Computed values

With r2SCAN+rVV10//rev-vdW-DF2, we obtain for the reaction Ni(CO)4* → Ni(CO)3* + CO* on Al/Ni-terminated NiAl(110) precovered with 2.1 C2H5 per nm² (0.94 nm² of surface per periodic cell) (remark: the same calculation in rev-vdW-DF2 missed its lab check on clean surfaces' barriers; no saddle was found on the path; it binds differently on the clean surface) a coverage-induced shift of the proposed path's energy maximum (vs. clean surface, gas-phase reference) of -1.64 eV.
Calculations on IrF₆* → IrF₅* + F* on Ir(111) precovered with 11.6 Al/nm² (1.03 nm² of surface per periodic cell) with RPBE//rev-vdW-DF2 (remark: the surface itself rearranges; the search may have missed a lower arrangement of the layer; no saddle was found on the path; it binds differently on the clean surface; further bonds break past the saddle) yield a coverage-induced shift of the proposed path's energy maximum (vs. clean surface, gas-phase reference) of -4.92 eV.